Computed values

[hybrid DFT (HSE06)] LiSrAlF6 [P-31c]: computed bandgap energy = 9.7 eV [experiment: optical gap = 10.4 eV (optical absorption edge)]
[DFT (r2SCAN)] Sr₃Pd₂O₇ [I4/mmm]: net magnetization = 0.0 μ_B/atom
[G0W0 with the Wannier-Mott model (from r2SCAN)] LiZn2InSe4 [Pmn21] (remark: with the Wannier-Mott model standing in for that equation): computed optical gap E_opt from G_0W_0 plus the Bethe-Salpeter equation = 2.82 eV
[DFT (r2SCAN)] Mn₄Zn₃Ga [P4/mmm]: largest site-resolved magnetic moment = 3.65 μB, μ0M = 0.00 T, abs((N_↑ − N_↓)/(N_↑ + N_↓)) at EF = 0.0 %, min(E_non-FM) − EFM = -38 meV per magnetic atom